Calculated properties

BaAg(SO<sub>4</sub>)<sub>2</sub> in P-1 by r2SCAN meta-GGA → average partial charge on silver by Bader partitioning 1.19 e, average partial charge on barium by Bader partitioning 1.72 e, average partial charge on sulfur by Bader partitioning 4.04 e, average partial charge on oxygen by Bader partitioning -1.37 e
Pt<sub>3</sub>In<sub>2</sub>Ga<sub>2</sub> in C2/m by r2SCAN meta-GGA → average partial charge on platinum by Bader partitioning -0.99 e, average partial charge on indium by Bader partitioning 0.76 e, average partial charge on gallium by Bader partitioning 0.73 e
Tl<sub>2</sub>TeSe<sub>4</sub> in C2/m by r2SCAN+rVV10 → average partial charge on thallium by Bader partitioning 0.57 e, average partial charge on tellurium by Bader partitioning 0.39 e, average partial charge on selenium by Bader partitioning -0.38 e
AcPtAl<sub>2</sub>Ge in I4mm by r2SCAN meta-GGA → average partial charge on actinium by Bader partitioning 1.67 e, average partial charge on platinum by Bader partitioning -3.24 e, average partial charge on aluminum by Bader partitioning 1.56 e, average partial charge on germanium by Bader partitioning -1.56 e